DFT results

Q: What does r2SCAN+rVV10 give for a (111)-oriented surface of Ni6Y2B (space group Fm-3m) (film 8.9 angstroms in thickness)?
A: The surface energy is 1.65 J/m².

Task: estimate the DFT (r2SCAN) result for the (010) surface of Co2Pt2NiAl (space group C2/m) (5.5 Å film).
Answer: surface energy 2.04 J/m²

Task: estimate the r2SCAN+D3(BJ)-ATM+SOC result for the (110) surface of Ta3VW4 (space group P4/mmm) (6.7 Å film) (remark: doubtful: it includes the strain energy of another functional's geometry).
Answer: surface energy 3.43 J/m²

Q: What does optB88-vdW give for a (110)-oriented surface of PdPtCa2 (space group Fm-3m) (film 4.9 angstroms in thickness)?
A: The surface energy is 0.93 J/m².

Task: estimate the DFT (PBEsol) result for the (11-20) surface of CoCu3Al6 (space group P3m1) (6.1 Å film).
Answer: surface energy 1.52 J/m²

Task: estimate the hybrid DFT (HSE06) result for a (100)-oriented surface of Ni3Fe7 (space group C2/m) (film 18.8 angstroms in thickness) (remark: doubtful: it includes the strain energy of another functional's geometry).
Answer: surface energy 1.89 J/m²

Q: What does DFT (PBEsol) give for a (110)-oriented surface of Pt5Rh (space group P4/mmm) (film 7.8 angstroms in thickness)?
A: The surface energy is 2.33 J/m².

Q: What does DFT (PBEsol) give for a (11-20)-oriented surface of GaFeCsF6 (space group P312) (film 5.4 angstroms in thickness)?
A: The surface energy is 0.28 J/m².

Task: estimate the DFT (PBEsol) result for a (11-20)-oriented surface of Y4LaSe5 (space group R-3m) (film 8.1 angstroms in thickness).
Answer: surface energy 0.99 J/m²

Q: What does hybrid DFT (HSE06) give for a (100)-oriented surface of VLaO3 (space group Pnma) (film 5.5 angstroms in thickness) (remark: not the ground state; doubtful: it includes the strain energy of another functional's geometry)?
A: The surface energy is 1.33 J/m².

Q: What does DFT (PBEsol) give for a (110)-oriented surface of Al5CuPtCo (space group P4mm) (film 10.0 angstroms in thickness)?
A: The surface energy is 1.49 J/m².

Q: What does r2SCAN+SOC give for a (11-20)-oriented surface of ScYSe2 (space group P-3m1) (film 9.5 angstroms in thickness)?
A: The surface energy is 0.98 J/m².

Q: What does DFT (r2SCAN) give for a (010)-oriented surface of TiIn2F6 (space group C2/m) (film 11.3 angstroms in thickness)?
A: The surface energy is 0.15 J/m².

Task: estimate the DFT (PBEsol) result for a (11-20)-oriented surface of Hf4SbAsP2 (space group P-6m2) (film 7.4 angstroms in thickness).
Answer: surface energy 1.82 J/m²

Task: estimate the r2SCAN+D4+SOC result for a (100)-oriented surface of In3P2As (space group Pmn2_1) (film 8.4 angstroms in thickness) (remark: doubtful: it includes the strain energy of another functional's geometry).
Answer: surface energy 0.74 J/m²

Task: estimate the DFT (r2SCAN) result for a (100)-oriented surface of NiRh2Ta (space group I4/mmm) (film 7.7 angstroms in thickness).
Answer: surface energy 2.59 J/m²